{"formula": "InNiRhSc", "sg": "F-43m", "xc": "PBEsol", "remark": "without LO-TO splitting", "highest-frequency Γ mode without LO–TO splitting [1/cm]": 237}
{"formula": "AlAu2Y2", "sg": "Cmmm", "xc": "HSE06", "remark": "without LO-TO splitting", "highest-frequency Γ mode without LO–TO splitting [1/cm]": 278}
{"formula": "SnPdTe4", "sg": "C2/m", "case": "in the PdSnSe4 lattice", "xc": "rVV10", "remark": "without LO-TO splitting", "highest-frequency Γ mode without LO–TO splitting [1/cm]": 207}
{"formula": "Ni3Sn4", "sg": "C2/m", "xc": "HSE06", "remark": "without LO-TO splitting", "highest-frequency Γ mode without LO–TO splitting [1/cm]": 245}